We ran PBEsol on RuAl5 [Amm2, no. 38] and found that its ρ_calc is 4.355 g/cm³, its avg. NN distance rNN is 2.649 Å, its lattice parameter a is 4.377 Å, its b-axis length is 2.970 Å, its lattice constant c is 13.84 Å and its mean distance between the ruthenium site and the 12 closest atoms is 2.730 Å. When Sn6C [P-31c, no. 163] is calculated with rev-vdW-DF2, the ρ_calc is 7.209 g/cm³, the avg. NN distance rNN is 2.469 Å, the lattice parameter a is 5.940 Å, the lattice constant c is 10.92 Å and the mean distance between the carbon site and the 6 closest atoms is 2.469 Å. We ran PBE on WAsBi [Pmn21] and found that its ρ_calc is 11.30 g/cm³, its avg. NN distance rNN is 2.620 Å, its lattice parameter a is 3.231 Å, its b-axis length is 6.846 Å, its lattice constant c is 6.214 Å and its mean distance between the arsenic site and the 3 closest atoms is 2.515 Å. We ran PBE on AsFeO3 [R3m] and found that its ρ_calc is 4.458 g/cm³, its avg. NN distance rNN is 1.862 Å, its lattice parameter a is 5.587 Å, its lattice constant c is 7.390 Å and its mean distance between the arsenic site and the 3 closest atoms is 1.847 Å. When TaMoSe4 [P-6m2, no. 187] is calculated with rev-vdW-DF2, the ρ_calc is 7.696 g/cm³, the avg. NN distance rNN is 2.573 Å, the lattice parameter a is 3.378 Å, the lattice constant c is 12.94 Å and the mean distance between the selenium site and the 3 closest atoms is 2.573 Å. When rock-salt tin selenide is calculated with rev-vdW-DF2, the ρ_calc is 6.029 g/cm³, the avg. NN distance rNN is 3.008 Å, the lattice parameter a is 6.016 Å and the mean distance between the selenium site and the 4 closest atoms is 3.008 Å. As measured, SnSe (Fm-3m) has a = 6.02 Å (halite, 298 K). As measured, SnSe (Pnma) has a density of 6.13 g/cm³. We ran PBEsol on VTi3Si8 [Pmm2] and found that its ρ_calc is 4.263 g/cm³, its avg. NN distance rNN is 2.478 Å, its lattice parameter a is 3.485 Å, its b-axis length is 3.556 Å, its lattice constant c is 13.18 Å and its mean distance between the vanadium site and the 10 closest atoms is 2.593 Å. We ran PBE on normal spinel magnesium gallate (-1% equibiaxial strain in (001)) and found that its ρ_calc is 5.043 g/cm³, its avg. NN distance rNN is 1.993 Å, its shortest Ga–neighbor distance in the first coordination shell is 2.014 Å, its maximum first-shell bond length around gallium is 2.037 Å and its strain along the (001) plane normal is 1.200 %. Experiment gives unstrained MgGa2O4 (spinel, Fd-3m) a density of 5.298 g/cm³ (X-ray density). When PtSTe [P-6m2] is calculated with PBE+D3(BJ), the ρ_calc is 9.525 g/cm³, the avg. NN distance rNN is 2.595 Å, the lattice parameter a is 3.593 Å, the lattice constant c is 11.06 Å and the mean distance between the platinum site and the 6 closest atoms is 2.595 Å. We ran PBE on ScGa2AlN4 [Pm, no. 6] and found that its ρ_calc is 4.558 g/cm³, its avg. NN distance rNN is 1.948 Å, its lattice parameter a is 5.251 Å, its b-axis length is 3.268 Å, its lattice constant c is 5.677 Å and its conventional unit-cell parameter β is 90.39 °. We ran PBEsol on Ga2NSb [Pm] and found that its ρ_calc is 6.352 g/cm³, its avg. NN distance rNN is 2.176 Å, its lattice parameter a is 5.966 Å, its b-axis length is 3.267 Å, its lattice constant c is 14.93 Å and its conventional unit-cell parameter β is 98.54 °. When Ta4NbV3C4 [Pm, no. 6] is calculated with r2SCAN, the ρ_calc is 11.01 g/cm³, the avg. NN distance rNN is 2.099 Å, the lattice parameter a is 4.815 Å, the b-axis length is 3.060 Å, the lattice constant c is 10.42 Å and the conventional unit-cell parameter β is 92.26 °. When CaHf2Pb2 [P4/nmm, no. 129] is calculated with PBEsol, the ρ_calc is 9.829 g/cm³, the avg. NN distance rNN is 2.997 Å, the lattice parameter a is 4.459 Å, the lattice constant c is 13.79 Å and the mean first-shell distance at the Hf site is 3.044 Å. When LaAlO3 [P3m1] is calculated with LDA, the ρ_calc is 5.634 g/cm³, the avg. NN distance rNN is 2.042 Å, the lattice parameter a is 3.510 Å, the lattice constant c is 5.908 Å and the mean distance between the aluminum site and the 4 closest atoms is 1.963 Å. As measured, LaAlO3 (rhombohedral perovskite, R-3c) has a density of 6.51 g/cm³. We ran PBE on BaCuNiSb2 [I-4m2, no. 119] and found that its ρ_calc is 7.009 g/cm³, its avg. NN distance rNN is 2.812 Å, its lattice parameter a is 4.601 Å, its lattice constant c is 11.26 Å and its mean distance between the antimony site and the 4 closest atoms is 2.610 Å. We ran PBE on Heusler ScPd2In and found that its ρ_calc is 8.653 g/cm³, its avg. NN distance rNN is 2.853 Å, its lattice parameter a is 6.589 Å and its mean distance between the palladium site and the 8 closest atoms is 2.853 Å. We ran PBE on TaCoNiAl [P4mm, no. 99] and found that its ρ_calc is 10.37 g/cm³, its avg. NN distance rNN is 2.519 Å, its lattice parameter a is 2.796 Å, its lattice constant c is 6.672 Å and its mean distance between the tantalum site and the 14 closest atoms is 2.821 Å. When Si2CGe [P3m1] (at 16 GPa) is calculated with PBEsol, the ρ_calc is 4.582 g/cm³, the avg. NN distance rNN is 2.023 Å, the shortest C–neighbor distance in the first coordination shell is 1.791 Å, the maximum first-shell bond length around carbon is 1.899 Å and the ΔV/V0 is -14.18 %. We ran PBE on Ba2AgSb [Fm-3m, no. 225] (-1% equibiaxial strain in (110)) and found that its ρ_calc is 5.832 g/cm³, its avg. NN distance rNN is 3.578 Å, its shortest Sb–neighbor distance in the first coordination shell is 3.583 Å, its maximum first-shell bond length around antimony is 3.616 Å and its strain along the (110) plane normal is 0.674 %. When InMo3 [Fm-3m, no. 225] is calculated with PBEsol, the ρ_calc is 10.20 g/cm³, the avg. NN distance rNN is 2.771 Å, the lattice parameter a is 6.400 Å and the mean distance between the molybdenum site and the 8 closest atoms is 2.771 Å. When Pb2Si2CGe3 [Amm2, no. 38] is calculated with PBEsol, the ρ_calc is 6.403 g/cm³, the avg. NN distance rNN is 2.241 Å, the lattice parameter a is 3.945 Å, the b-axis length is 6.911 Å, the lattice constant c is 13.33 Å and the mean first-shell distance at the Pb site is 2.697 Å. When ordered Sn0.25Si0.75 [Fmm2, no. 42] is calculated with PBE, the ρ_calc is 3.339 g/cm³, the avg. NN distance rNN is 2.435 Å, the lattice parameter a is 4.052 Å, the b-axis length is 9.712 Å, the lattice constant c is 10.26 Å and the mean distance between the tin site and the 4 closest atoms is 2.610 Å. When WSi2 [P6/mmm] is calculated with PBE, the ρ_calc is 9.414 g/cm³, the avg. NN distance rNN is 2.536 Å, the lattice parameter a is 4.343 Å, the lattice constant c is 2.592 Å and the minimum pair distance r_min around W sites is 2.592 Å. When WSi2 (tetragonal, I4/mmm) is measured, the density is 9.87 g/cm³ (theoretical density). We ran PBEsol on MnPtNi2 [Pmm2, no. 25] and found that its ρ_calc is 12.38 g/cm³, its avg. NN distance rNN is 2.527 Å, its lattice parameter a is 2.696 Å, its b-axis length is 4.175 Å, its lattice constant c is 4.378 Å and its mean distance between the manganese site and the 12 closest atoms is 2.599 Å. When Na4PNF2 [P3m1, no. 156] is calculated with PBE, the ρ_calc is 2.140 g/cm³, the avg. NN distance rNN is 2.219 Å, the lattice parameter a is 3.803 Å, the lattice constant c is 10.84 Å and the mean distance between the fluorine site and the 6 closest atoms is 2.569 Å. We ran r2SCAN on Sr2ZrNbO6 [I4/m] and found that its ρ_calc is 5.582 g/cm³, its avg. NN distance rNN is 2.155 Å, its lattice parameter a is 5.732 Å, its lattice constant c is 8.245 Å and its minimum pair distance r_min around Nb sites is 2.021 Å. We ran PBEsol on InAlO3 [R32, no. 155] and found that its ρ_calc is 5.951 g/cm³, its avg. NN distance rNN is 1.973 Å, its lattice parameter a is 5.192 Å, its lattice constant c is 13.61 Å and its mean distance between the aluminum site and the 6 closest atoms is 1.954 Å. When fluorite-type PtGa2 is calculated with PBEsol, the ρ_calc is 10.64 g/cm³, the avg. NN distance rNN is 2.569 Å, the lattice parameter a is 5.932 Å and the mean distance between the gallium site and the 4 closest atoms is 2.569 Å. When PtGa2 (Fm-3m) is measured, a = 5.923 Å (cubic). When copper indium oxide [P4mm, no. 99] is calculated with PBE+D3(BJ), the ρ_calc is 7.191 g/cm³, the avg. NN distance rNN is 2.074 Å, the lattice parameter a is 3.958 Å, the lattice constant c is 3.100 Å and the mean distance between the copper site and the 4 closest atoms is 1.986 Å. We ran r2SCAN on Hg4SSeTe2 [P-42m, no. 111] and found that its ρ_calc is 7.669 g/cm³, its avg. NN distance rNN is 2.680 Å, its lattice parameter a is 6.335 Å, its lattice constant c is 6.306 Å and its mean distance between the mercury site and the 4 closest atoms is 2.741 Å. When fluorite magnesium fluoride (-2% [110] uniaxial strain) is calculated with PBE, the ρ_calc is 3.345 g/cm³, the avg. NN distance rNN is 2.131 Å, the shortest F–neighbor distance in the first coordination shell is 2.131 Å, the maximum first-shell bond length around fluorine is 2.185 Å and the average lateral strain is 0.959 %. Experimentally, unstrained MgF2 (tetragonal, P42/mnm) has a density of 3.177 g/cm³ (single crystal, 298 K). When HgGaAlTe4 [I-4, no. 82] is calculated with PBEsol, the ρ_calc is 6.070 g/cm³, the avg. NN distance rNN is 2.662 Å, the lattice parameter a is 6.102 Å, the lattice constant c is 11.87 Å and the mean distance between the gallium site and the 4 closest atoms is 2.646 Å.